Computed values

formula & system & functional & remark & γ$_{surf}$ (mean of both faces) [J/m^2] & relative energy with the bulk monoclinic (P21/c) phase set to zero [meV per cation] & ΔE above the lowest-energy configuration found for the same film [meV per cation] & unsigned vacuum potential jump ΔV$_{vac}$ between opposite faces [eV] \\
\hline
free-standing HfO$_{2}$(111) (cubic P$\bar{4}$3m parent phase, thickness of 8 cation layers) & bare slab, symmetry preserved & r2SCAN+rVV10 & not checked against measurements; keeps its phase only while its symmetry is held & 1.48 & 409.0 & 19 & 0.04 \\